Task: estimate the BEEF-vdW result for a 2D slab of zinc tin trioxide (ZnSnO3) (two layers, parallel, O over Zn) (remark: doubtful).
Answer: electron work function 5.67 eV

Q: What does DFT-LDA give for a 2D slab of Mn2SSe2 (two layers, parallel, Se over S)?
A: The electron work function is 5.29 eV.

Q: What does rVV10 give for a 2D slab of Ni3GeTe2?
A: The electron work function is 4.47 eV.